We ran HSE06 on As2K2V (#72) and found that its computed E_g (direct) is 0.87 eV.